Calculated properties

[r²SCAN] Sn2Si3C3 in Pm: density of states within about 0.2 eV of the Fermi level = 0.176 states/eV per atom
[HISS] Heusler ZrNi2Sn: density of states within about 0.2 eV of the Fermi level = 0.325 states/eV per atom, mean Fermi velocity = 5.610 10⁵ m/s
[r²SCAN] monoclinic Hg2Ag3 in C2/m, no. 12: density of states within about 0.2 eV of the Fermi level = 0.248 states/eV per atom
[HISS] ScZr2Al6 in P6/mmm, on the lattice of ScZr2Ga6: density of states within about 0.2 eV of the Fermi level = 0.316 states/eV per atom
[HSEsol] rhombohedral PbGe3 in R-3m, no. 166, lattice fixed to that of SnGe3: density of states within about 0.2 eV of the Fermi level = 0.051 states/eV per atom
[HISS] tetragonal Co2HfSi2 in I4/mmm, no. 139, shear strain of +1.2% between the [100] and [001] directions: density of states within about 0.2 eV of the Fermi level = 0.258 states/eV per atom, energy relative to the unstrained cell = 0.858 meV/atom, shear stress = 1.796 GPa
[GGA-PBEsol] rhombohedral Hf2SnN in R3m, no. 160: density of states within about 0.2 eV of the Fermi level = 0.354 states/eV per atom, mean Fermi velocity = 6.773 10⁵ m/s, shear modulus (Hill average) = 86.12 GPa, Young's modulus (Hill average) = 219.6 GPa, elastic constant C11 = 269.2 GPa, elastic constant C12 = 100.0 GPa
[HSE] hexagonal ScHf2B6 in P6/mmm, no. 191: density of states within about 0.2 eV of the Fermi level = 0.123 states/eV per atom